Computed values

formula  space group  case  functional  remark  result
amorphous SiO2 with 4.1 OH per 100 Å² of surface  -  reaction O-H* + Hf(NMe2)4 → O-Hf(NMe2)3* + HNMe2 (Hf(NMe2)4 = tetrakis(dimethylamido)hafnium) at a full inhibitor layer of benzotriazole (bound by benzotriazole + OH* → C6H4N3* + H2O; 2.1 per nm²), less one molecule per cell,, 1.45 nm² supercell, gas pressure 10 Pa  transition-state theory on r2SCAN+rVV10  not checked against measurements; one patch of a glass that a learned potential made; the reference layer relaxed to a lower form; the slab has a lower form; with estimated vibrations  log10(net TOF / s⁻¹) at 150 °C, without competing reactions 2.1; log10(net TOF / s⁻¹) at 250 °C, without competing reactions 1.0; log10(net TOF / s⁻¹) at 350 °C, without competing reactions 0.2
titanium at the (10-11)[1-210] symmetric tilt grain boundary in hcp ruthenium  -  most compressed Ru substitutional site, solute coverage 1/0.66 nm⁻²  DFT-r2SCAN  this method missed its lab check  solute segregation energy, referenced to a substitutional site in bulk Ru (negative values favour segregation) -0.04 eV
In-Ga-Zn oxide (amorphous, 2:2:1 metal atomic ratio)  -  Zn atom (neighbours O at 1.90, 1.94, 1.97 and 2.01 Å; nearest metal Ga at 2.67 Å; 2.49 Å from the defect) at interstitial H (charge +1; as a hydroxyl; nearest metals Zn at 2.3 Å, Zn at 2.5 Å, In at 2.7 Å, Ga at 2.9 Å and Ga at 3.0 Å)  DFT-r2SCAN  not checked against measurements; a learned potential made the glass; includes a lasting rearrangement of the glass; without the cell's charged background, about 0.2 eV higher per unit of positive charge; with the core hole its sign may differ  initial-state ΔBE(Zn 1s) vs. the Zn mean in the defect-free film 0.45 eV; Zn 1s binding energy shift in the initial-state approximation, relative to the same atom without the defect 0.45 eV
chlorine-terminated silicon (111) surface with one Cl on each topmost atom  -  recoil ejection of SiCl from the surface, T = 0 K, supercell area 1.15 nm², outward normal recoil of the whole SiCl species, with its Si atom 2.06 Å deeper than the topmost atom and 3 Si–Si bonds to the surface  HSE06 on r2SCAN geometries  the same calculation in r2SCAN missed its lab check on differences between elements' cohesive energies  frozen-fragment dissociation energy for loss of neutral SiCl 6.22 eV
Si–O bond cleavage in Si(OH)3-OGe(OH)3 (a cluster model of SiGe oxide) by H3PO4 in aqueous solution  -  3 added explicit waters, c(etchant) = 1 mol/L, along the associative path  ωB97M-V/SMD//B3LYP-D4  this method missed its lab check  Gibbs free energy barrier at 25 °C (largest rise from the reactants or any preceding minimum) 61.6 kJ/mol; log10 of the Eyring rate constant per bond (s⁻¹) at 25 °C and 1 M etchant 2.0; log k2 (Eyring, per bond, k2 in M⁻¹ s⁻¹, 25 °C, infinite dilution) 2.0
Ca-Zr co-doped wurtzite AlN with 8.33% Ca and 8.33% Zr on the cation sites  -  single-domain (0001) epitaxial film, +2% biaxial strain, alloy modeled by one Al40Ca4Zr4N48 SQS  DFT-r2SCAN  not checked against measurements  piezoelectric constant e33 2.16 C m⁻²; piezoelectric constant e31 -0.51 C m⁻²; piezoelectric constant e15 -0.20 C m⁻²; e31,f -1.48 C m⁻²
Mo (110), bare  -  reaction [C6H17N2Si]* + HfCl4 → Cl* + [C6H17N2Si]HfCl3* at a full inhibitor layer of bis(dimethylamino)dimethylsilane (bound by SiMe2(NMe2)2 → SiC6H17N2* + ½ H2; 2.0 per nm²), surface cell area 1.54 nm²  r2SCAN+rVV10  not checked against measurements  reaction energy to the adsorbed products, relative to the separated reactants -0.96 eV
intermetallic Al4Ca  #139  V_Al–V_Ca complex  DFT-PBEsol  the same calculation in r2SCAN missed its lab check on diffusion in compounds  effective formation energy at 300 °C and exact stoichiometry 0.99 eV
gas-phase reaction GeHMe3 → GeMe3 + H  -  -  a collision-limit estimate on CCSD(T)//PBE0-D3(BJ)  not checked against measurements  upper-limit estimate of log10(k∞ / s⁻¹) at T = 200 °C -23.1; upper-limit estimate of log10(k∞ / s⁻¹) at T = 300 °C -16.1; upper-limit estimate of log10(k∞ / s⁻¹) at T = 400 °C -11.2
beta-MoSi2  -  P_{Si} defect, atoms exchanged with reservoirs of the pure elements  DFT-HSE06  an unsure finite-size correction; not checked against measurements  formation energy ΔEf with the Fermi level at the center of the bandgap 0.98 eV; equilibrium charge state for a mid-gap Fermi level 1 e; E_form at the VBM (q = +1) 0.72 eV
Y–Ba pair (neutral atoms, isolated)  -  lowest state found, impact parameter b = 0, vs. Ecm  scalar-relativistic PBE0  not checked against measurements  turning-point distance for a collision energy of 1000 eV 0.706 Å; turning-point distance for a collision energy of 3000 eV 0.503 Å
4H-SiC  P63mc  interstitial Ag, net spin 1 μB at charge 0 and 0 μB at charge -1, in a metastable form at charge -1  r2SCAN + one-dimensional multiphonon theory with HSE06 coupling  one charge is never the lowest (negative U); such values missed their lab check badly, and real capture can be far faster  electron capture cross-section σn at 300 K via direct multiphonon emission, defect charge q = 0 before capture 1.1e-14 cm²
w-Al0.75Sc0.25N:(Zn,O) with Zn substituting 2.08% of cations and O substituting 2.08% of anions  -  fully relaxed, single Al35Sc12ZnN47O SQS  DFT-HSE06  the same calculation in r2SCAN+rVV10 missed its lab check  optical dielectric constant normal to the c-axis 4.60; optical dielectric constant along the c-axis 4.78
amorphous In-Ga-Zn oxide (In:Ga:Zn = 1:2:1)  -  Ga atom (neighbours O at 1.83, 1.87, 1.99 and 2.12 Å; H at 1.65 Å; nearest metal Zn at 2.72 Å; 1.65 Å from the defect) at interstitial H (charge -1; as H on metal; nearest metals Ga at 1.7 Å, In at 2.1 Å, In at 2.4 Å, Zn at 2.8 Å and In at 3.0 Å)  r2SCAN ΔSCF  not checked against measurements; a learned potential made the glass; usually not the lowest form at this charge; includes a lasting rearrangement of the glass; without the cell's charged background, about 0.2 eV higher per unit of positive charge  ΔBE(Ga 2p) relative to the Ga mean in the defect-free film -0.36 eV
Si–Bi pair (neutral atoms, isolated)  -  lowest state found, impact parameter b = 0, vs. Ecm  scalar-relativistic Hartree-Fock  not checked against measurements; lacks spin-orbit coupling, which matters here  turning-point distance for a collision energy of 1 eV 2.065 Å; turning-point distance for a collision energy of 3 eV 1.909 Å; turning-point distance for a collision energy of 10 eV 1.668 Å; turning-point distance for a collision energy of 30 eV 1.403 Å; turning-point distance for a collision energy of 100 eV 1.094 Å
O vacancy with added N near the amorphous HfO2/amorphous In3GaZn2O8 interface  -  6.4 angstroms inside the In3GaZn2O8 (amorphous) from interface 1  DFT-HSE06  one site in one model  net spin moment, q = +3 2 Bohr magnetons; d_min of the N atom (bond to O, q = +3) 1.231 Å; Q(N) from IAO analysis, charge state +3 -0.15 e; peak single-atom spin from Hirshfeld population analysis, on N, in the +3 charge state 0.94 Bohr magnetons
Ti at the coincidence interface of Ru(0001) with TiN(001)  -  one solute atom per 1.01 nm², matched at 16:11 surface cells, rotated by 4.3°, TiN strained by 3.1% and -0.2%  DFT-r2SCAN  this method missed its lab check; an idealized interface, with no sites tried inside the TiN  ΔW_sep per solute atom (Rice-Wang), solute on the Ru fracture surface, negative for embrittlement 0.13 eV; W_sep(segregated) − W_sep(clean), solute on the Ru free surface 0.02 J m-2
single V atom on free-standing monolayer 1H-MoS2 doped with O at both S sites of one column  -  -  r2SCAN+rVV10  this method missed its lab check  ΔETS for atom permeation, referenced to the gas-phase atom 0.16 eV; energy relative to bulk V at the transition state for passing through 5.07 eV; ETS for penetration vs. adatom on the pristine sheet 2.60 eV
sinoite (Si2N2O)  -  F_{O} defect, charge -1, atom: Si with 1 F at 1.77 Å, 3 N at 1.79 to 1.94 Å and 1 Si at 2.46 Å, 1.2 Å from the defect  DFT-r2SCAN  -  net Bader charge on Si in the ground state 2.54 e; Δq_Bader(Si) relative to the pristine bulk -0.59 e
GaAs  F-43m  Ti on Ga's site at the antiphase boundary on (110), after sliding sideways from the ideal structure, charge +1  HSE06 on r2SCAN geometries (VASP)  not checked against measurements  E_seg at the site nearest the fault plane, negative for binding 0.528 eV; E_seg at the most stable site near the fault, negative for binding -0.029 eV
HfO2(-111) (monoclinic, hydroxylated, 2.3 terminal OH nm⁻² + 2.3 bridging OH nm⁻²)  -  N atom (bonded to 2 C and Hf) of intact adsorbed Hf(NEtMe)4, adsorption density 0.76 nm⁻²  HSE06 ΔSCF on r2SCAN+rVV10 geometries  its lab check passed, but had no case like this  N 1s core ionization energy (relative to the vacuum level of the surface with no adsorbate, calibrated using one experimental peak) 402.34 eV
fluorinated wurtzite ZnO(10-10), with 11.9 F per nm²  -  ligand transfer F* + Sn(acac)2 → acac* + SnF(acac), which hands acac to a top Zn atom (originally bonded to 4 F and 1 O), 1.34 nm² cell  ωB97M-V//r2SCAN+rVV10  r2SCAN+rVV10 missed its lab check on barriers; a higher saddle may lie on the way; a lower path may exist; the barrier may be largely the molecule's release from another site; the product has a lower form; the saddle may be that of another motion; the surface is metastable, as it has a lower form  overall barrier including desorption (largest rise from any state to a later one) 1.97 eV
antipolar Pbca Hf0.5Zr0.5O2 co-doped with 6.25% Y and 3.12% Ce on the cation sublattice and charge-compensated by 1.56% vacancies on the O sublattice  -  fully relaxed, single Zr15Hf14Y2CeO63 SQS  r2SCAN+rVV10  -  effective number of nearest neighbors of Y 6.9; average bond length of Y 2.277 Å; effective number of nearest neighbors of Hf 6.8; average bond length of Hf 2.133 Å; effective number of nearest neighbors of Zr 6.7; average bond length of Zr 2.147 Å
EuGe2-type CaSi2  P-3m1  r2SCAN structure  DFT-HSE06  -  product of bulk resistivity and electron mean free path for current along a, with constant mean free path 35.9 ×10⁻¹⁶ Ω m²; ρλ along the c axis at constant λ 64.9 ×10⁻¹⁶ Ω m²; resistivity times electron mean free path (same λ for all states, from the directional mean of the conductivity) 42.2 ×10⁻¹⁶ Ω m²